Calculated properties

formula	space group	theory	result
Nb2VRu5B2	P4/mbm	r2SCAN meta-GGA	calculated E_gap 0.0 eV
lithium cobalt oxide (Li₇Co₅O₁₂)	#2	r2SCAN+U shifted to the HSE06 gap	refractive index at 589 nm at 13° to the c axis 2.35; n (λ = 589 nm, E at 61° to b) 2.58; refractive index for 589 nm light polarised at an angle of 30° to the a-axis 2.65
C20H36Cl2CuN12O8	P-1	r2SCAN+rVV10	mean atomic volume 9 Å^3/atom
Rb2LuSi4O10F	P21/m	r2SCAN meta-GGA	electron effective mass for density of states calculations 0.49 m₀; Nc at 300 K 8.6e+18 cm^-3; energy separation to the next conduction band 1.24 eV; effective mass (holes) 38 m₀; hole density-of-states effective mass 17 m₀; effective density of states for holes at T = 300 K 1.7e+21 cm^-3
cesium platinum iodide (Cs₂PtI₄)	#139	r2SCAN+rVV10	magnitude of the I quadrupole coupling constant 978 MHz; frequency of the uppermost I NQR line 291 MHz
intermetallic VW₅Mo₄	#123	r2SCAN meta-GGA	formation energy per atom 0.0 eV atom⁻¹
vanadium indium germanide (V₆InGe)	#200	r2SCAN meta-GGA	ε2^inter(3 eV) 20; ε2^inter(5 eV) 9.1
calcium copper germanide (CaCuGe)	#187	r2SCAN meta-GGA	Cu 3d orbital occupancy per atom 9.8; centroid of the occupied Cu 3d PDOS (EF = 0) -3.14 eV; Ge 4s orbital occupancy per atom 1.7; centroid of the occupied Ge 4s PDOS (EF = 0) -8.47 eV; Ge 4p orbital occupancy per atom 3.8; centroid of the occupied Ge 4p PDOS (EF = 0) -2.28 eV